## UAgLi2Br8 in P-1
r2SCAN+U results
field gradient Vzz (Li): 0.086 ×10²¹ V/m²
field gradient's asymmetry (Li): 0.67
quadrupole coupling size (Li): 0.083 MHz
highest NQR line (Li): 0.045 MHz
field gradient Vzz (Ag): -12.3 ×10²¹ V/m²
field gradient's asymmetry (Ag): 0.41

## distrontium silicide in P63/mmc
r²SCAN results
field gradient Vzz (Si): 1.72 ×10²¹ V/m²
field gradient's asymmetry (Si): 0.00

## Ta2NbP in Cmcm
r²SCAN results
field gradient Vzz (Ta): -13.2 ×10²¹ V/m²
field gradient's asymmetry (Ta): 0.38
quadrupole coupling size (Ta): 1008 MHz
highest NQR line (Ta): 213 MHz
field gradient Vzz (Nb): 4.96 ×10²¹ V/m²
field gradient's asymmetry (Nb): 0.63

## MoBe22 in Fd-3m
r²SCAN results
field gradient Vzz (Mo): 0.00 ×10²¹ V/m²

## YCu3S3 in P-31m
r²SCAN results
field gradient Vzz (Y): 0.20 ×10²¹ V/m²
field gradient's asymmetry (Y): 0.00
field gradient Vzz (Cu): 1.42 ×10²¹ V/m²
field gradient's asymmetry (Cu): 0.67
quadrupole coupling size (Cu): 7.54 MHz
highest NQR line (Cu): 4.04 MHz

## CuMn3Ti4 in P4/mmm
r²SCAN results
field gradient Vzz (Cu): -3.00 ×10²¹ V/m²
field gradient's asymmetry (Cu): 0.00
quadrupole coupling size (Cu): 15.9 MHz
highest NQR line (Cu): 7.97 MHz

## Si2ON2 in Cmc21
r²SCAN results
field gradient Vzz (Si): -0.74 ×10²¹ V/m²
field gradient's asymmetry (Si): 0.73
field gradient Vzz (O): 8.94 ×10²¹ V/m²
field gradient's asymmetry (O): 0.07
quadrupole coupling size (O): 5.53 MHz
highest NQR line (O): 1.66 MHz

## Y4CON2 in I4/mmm
r²SCAN results
field gradient Vzz (C): -0.72 ×10²¹ V/m²
field gradient's asymmetry (C): 0.00
field gradient Vzz (O): 0.31 ×10²¹ V/m²
field gradient's asymmetry (O): 0.00
quadrupole coupling size (O): 0.194 MHz
highest NQR line (O): 0.058 MHz

## AlNb2HfC2 in P63/mmc
r²SCAN results
field gradient Vzz (C): 0.12 ×10²¹ V/m²
field gradient's asymmetry (C): 0.00

## Sr6RhAg in P-31c
r²SCAN results
field gradient Vzz (Sr): -5.39 ×10²¹ V/m²
field gradient's asymmetry (Sr): 0.22
quadrupole coupling size (Sr): 39.8 MHz
highest NQR line (Sr): 6.60 MHz
field gradient Vzz (Rh): 0.67 ×10²¹ V/m²
field gradient's asymmetry (Rh): 0.00

## CsLiCrO4 in P21/c
r²SCAN results
field gradient Vzz (Cs): -2.06 ×10²¹ V/m²
field gradient's asymmetry (Cs): 0.78
quadrupole coupling size (Cs): 0.171 MHz
highest NQR line (Cs): 0.034 MHz
field gradient Vzz (Li): 0.025 ×10²¹ V/m²
field gradient's asymmetry (Li): 0.33

## AmMnSrRaO6 in F-43m
r2SCAN+U results
field gradient Vzz (Mn): -2.14 ×10²¹ V/m²
field gradient's asymmetry (Mn): 0.00
quadrupole coupling size (Mn): 17.1 MHz
highest NQR line (Mn): 5.13 MHz
field gradient Vzz (O): 7.44 ×10²¹ V/m²
field gradient's asymmetry (O): 0.32

## Pd3Y2Ca in P4/mmm
r²SCAN results
field gradient Vzz (Ca): -0.68 ×10²¹ V/m²
field gradient's asymmetry (Ca): 0.00
quadrupole coupling size (Ca): 0.670 MHz
highest NQR line (Ca): 0.144 MHz
field gradient Vzz (Y): 0.99 ×10²¹ V/m²
field gradient's asymmetry (Y): 0.00

## Al2FeZr6H10 in P-62c
r²SCAN results
field gradient Vzz (Fe): -1.66 ×10²¹ V/m²
field gradient's asymmetry (Fe): 0.00
field gradient Vzz (Al): 1.05 ×10²¹ V/m²
field gradient's asymmetry (Al): 0.00
quadrupole coupling size (Al): 3.73 MHz
highest NQR line (Al): 1.12 MHz

## Sn2Pt2VY in Pmn21
r²SCAN results
field gradient Vzz (Y): -2.12 ×10²¹ V/m²
field gradient's asymmetry (Y): 0.91
field gradient Vzz (V): -1.70 ×10²¹ V/m²
field gradient's asymmetry (V): 0.38
quadrupole coupling size (V): 2.14 MHz
highest NQR line (V): 0.451 MHz

## CdYLiBr6 in P-31c
r2SCAN+rVV10 results
field gradient Vzz (Cd): 0.045 ×10²¹ V/m²
field gradient's asymmetry (Cd): 0.00
field gradient Vzz (Br): -16.3 ×10²¹ V/m²
field gradient's asymmetry (Br): 0.55
quadrupole coupling size (Br): 122 MHz
highest NQR line (Br): 64.0 MHz